DFT results

bare amorphous InGaZnO4, surface Ga atom (bonded to 4 O, and to O of the adsorbate; 1.6 Å below the adsorbate-free surface's top heavy atom) beside reacted H2O (split into OH (on Ga and In) and H (on O)), coverage 0.86 per nm² | r2SCAN ΔSCF on r2SCAN+rVV10 geometries (remark: its lab check passed, but had no case like this; one small patch, and a learned potential made the glass; other products may be lower) | core-level Ga 2p3/2 binding-energy shift (relative to the substrate's own line): 1.03 eV | initial-state part of the Ga 2p3/2 shift (relative to the substrate's own line): 0.68 eV | final-state (screening) part of the Ga 2p3/2 shift (relative to the substrate's own line): 0.35 eV